DFT results

crystal; symmetry; system; theory; remark; result
(100)-oriented AgAuZr2 surface; #139; 10.6 Å thick film; r²SCAN; -; vacuum work function 3.7 eV
6H-SZn; -; germanium-for-sulfur substitution (site 1 of 3), 1/24 substitution; HSE06; doubtful: it includes the strain energy of another functional's geometry; ΔE_sub 4.7 eV
NiO2; R-3m; -; TASK; -; directionally averaged hole effective mass (harmonic mean) 3.691 mₑ
BiIn2SbTe4; #10; neutral vacant indium site (site 2 of 2), vs. pure elements, 32 atoms/cell; r²SCAN; doubtful; defect formation energy 0.1 eV